First-principles data

Cu12Al3Ge [No. 123] was studied in r²SCAN, where its average partial charge on copper by Bader partitioning equals -0.39 e, its average partial charge on aluminum by Bader partitioning equals 1.61 e and its average partial charge on germanium by Bader partitioning equals -0.13 e. La4Ag [No. 139] was studied in r²SCAN, where its site-resolved magnetic moment (Ag) equals -0.04 μ_B.